Calculated properties

Within ωB97M-V//ωB97X-D3(BJ), the product complex of the gas-phase protolysis CoCp2 + HI → CoCpI + CpH (S = 1/2) (remark: not checked against measurements) is found to have a 298 K enthalpy referenced to the isolated reactants of -43.9 kJ/mol.
the post-reactive complex for AlCl3 + AlI3 → AlCl2I + AlClI2 (ligand exchange, gas phase) (spin-zero state) was studied in PW6B95-D3(BJ)//ωB97X-D3(BJ) (remark: not checked against measurements), where its 298 K enthalpy referenced to the isolated reactants equals -123.7 kJ/mol.
the product complex of the gas-phase protolysis WH2Cp2 + N2H4 → WH2(NH2NH)Cp + CpH (singlet state) was studied in PBE0-D3(BJ)//ωB97X-D3(BJ) (remark: not checked against measurements), where its 298 K enthalpy referenced to the isolated reactants equals 60.2 kJ/mol.
the complex of GeCl$_3$CH$_2$CH$_3$ with Zn(C$_2$H$_5$)Cl formed when GeCl$_4$ and Zn(C$_2$H$_5$)$_2$ exchange ligands in the gas phase (singlet state) was studied in PW6B95-D3(BJ)//ωB97X-D3(BJ) (remark: not checked against measurements), where its 298 K enthalpy referenced to the isolated reactants equals -156.5 kJ/mol.
the product complex of the gas-phase abstraction MoBr4 + H → MoBr3 + HBr (quartet) was studied in r²SCAN-D4//ωB97X-D3(BJ) (remark: not checked against measurements), where its 298 K enthalpy referenced to the isolated reactants equals -77.0 kJ/mol.
the product complex of the gas-phase silylation Rh(CH2CHCHCH2)Cp + SiH4 → Rh(CH2CHCHCH2)(SiH3) + CpH (singlet state) was studied in r²SCAN-D4//ωB97X-D3(BJ) (remark: not checked against measurements), where its 298 K enthalpy referenced to the isolated reactants equals -6.6 kJ/mol.
Within r²SCAN-D4//ωB97X-D3(BJ), the CuCl···SiCl$_2$ reactant complex on the gas-phase insertion pathway to Cu(SiCl$_3$) (singlet state) (remark: not checked against measurements) is found to have a 298 K enthalpy referenced to the isolated reactants of -195.9 kJ/mol.
the pre-reaction complex of the gas-phase protolysis TaF$_5$ + H$_2$O$_2$ → Ta(OOH)F$_4$ + HF (singlet state) was studied in PW6B95-D3(BJ)//ωB97X-D3(BJ) (remark: not checked against measurements), where its 298 K enthalpy referenced to the isolated reactants equals -75.7 kJ/mol.